Computed values

r2SCAN+rVV10 run on wurtzite ZnO with 8.33% Be on the cation sublattice, (0001) film at +3% biaxial strain, one quasi-random Zn44Be4O48 cell, lowest unconstrained path found for polarization reversal in 48 formula units finished: volume per cation site (at the transition state) = 23.08 Å³, c/a ratio (at the transition state) = 1.519, theoretical band gap (at the transition state) = 1.49 eV